First-principles data

crystal	space group	theory	result
NiZn15	P-6m2	r²SCAN	real dielectric function ε$_{1}$(633 nm) -14; ε″(633 nm) 45
Nb3Fe8Sn	P3m1	r²SCAN	volume dependence of the magnetic moment, ∂ln m/∂ln V 1.18; K 159 GPa